Simulation summary

Compound & Symmetry & Case & Theory & Surface energy [J/m2] \\
\hline
Cd3S2Se & Cc & (010) face, 3.6 Å thick film & PET-MAD-S 1.6 (machine-learned potential) & 0.32 \\